Calculated properties

- wurtzite GaN (P63mc), Sc on Ga's site next to interstitial N, charge 0, spin 1/2, about C1 symmetry: r2SCAN on HSE06 geometries total gallium spin population 0.07 electrons, total nitrogen spin population 0.94 electrons, total scandium spin population -0.01 electrons